First-principles data

compound	system	theory	nitrogen–nitrogen distance in the transition structure (bond being broken) [angstrom]	imaginary frequency of the transition state (magnitude, rigid slab) [cm-1]	Q_ads^TS (Bader, net) [e]	ZPE correction to Ea,fwd [eV]
splitting of surface-bound N2H4 into 2 surface-bound NH2 fragments on rhodium(111) with a pre-existing chlorine coverage of 4.0 atoms per nm²	slab area 1.01 × 10⁻¹⁴ cm² per cell	rev-vdW-DF2	2.15	146	-0.11	-0.14